Calculated properties

La3SnO3 (#12), (001) surface plane, terminated by O over La | r²SCAN | work function 1.6 eV
MnV5O12 (#5), (001) surface plane, terminated by half a layer of O over O and O | r²SCAN | work function 5.6 eV
β-TiFeH (Pmma), (001) surface, ending in Ti over Fe | r²SCAN | work function 4.4 eV
Heusler Ru2FeSn, (110) surface plane, terminated by Ru2FeSn over Ru2FeSn | r²SCAN | work function 4.5 eV